Simulation summary

SiClN(CH$_3$)$_2$(ads) → N(CH$_3$)$_2$(ads) + SiCl(ads) on Mo$_3$Si(110) with Si termination by RPBE//rev-vdW-DF2 → forward barrier E$_a$,fwd, referenced to the adsorbed reactant 0.62 eV
cyclo[CH$_2$CH$_2$CH$_2$CH$_2$CH]* → cyclo[CH$_2$CH$_2$CH$_2$CHCH]* + H* on Co(0001) by r2SCAN+rVV10//rev-vdW-DF2 (remark: the same calculation in rev-vdW-DF2 missed its lab check) → forward barrier E$_a$,fwd, referenced to the adsorbed reactant 0.15 eV
breakdown of CH$_2$N(CH$_2$)CH$_2$C(CH$_2$)O already adsorbed on copper (111) into CH$_2$C(CH$_2$)O* and CH$_2$NCH$_2$* by r2SCAN+rVV10//rev-vdW-DF2 (remark: the same calculation in rev-vdW-DF2 missed its lab check) → forward barrier E$_a$,fwd, referenced to the adsorbed reactant 0.94 eV
C$_2$H$_4$* → CH$_2$CH* + H* on Ir(111) already carrying 7.8 × 10¹⁴ CH/cm², A = 1.03 nm² by RPBE//rev-vdW-DF2 → forward barrier E$_a$,fwd, referenced to the adsorbed reactant 0.59 eV, E$_{TS}$ − E(separately adsorbed products) 0.54 eV, coverage-induced shift of the transition-state energy from its clean-surface value, both relative to the gas phase 0.86 eV
reaction Ir(EtCp)* → Ir* + (EtCp)* on Si-terminated IrSi(011) (axes b < a < c) by rev-vdW-DF2 (remark: this method missed its lab check; DFT didn't follow the whole path) → forward barrier E$_a$,fwd, referenced to the adsorbed reactant 2.70 eV
CHCHC dissociation into C$_2$H$_2$ and atomic C on the Al-terminated (001) surface of θ-CuAl$_2$ by rev-vdW-DF2 (remark: this method missed its lab check) → forward barrier E$_a$,fwd, referenced to the adsorbed reactant 1.13 eV
reaction Rh(C2H4)2(Cp)* → Rh(C2H4)(Cp)* + C2H4* on Rh(111) precovered with 5.7 NH per nm², A = 1.57 nm² by rev-vdW-DF2 (remark: this method missed its lab check on clean surfaces' barriers) → forward barrier E$_a$,fwd, referenced to the adsorbed reactant 1.62 eV, E$_{TS}$ − E(gas-phase reactant) 0.76 eV
breakdown of CH$_3$NH$_2$ already adsorbed on molybdenum (321) into CH$_3$* and NH$_2$* by optB88-vdW//rev-vdW-DF2 (remark: the same calculation in rev-vdW-DF2 missed its lab check) → forward barrier E$_a$,fwd, referenced to the adsorbed reactant 1.18 eV, E$_{TS}$ − E(gas-phase reactant) -0.21 eV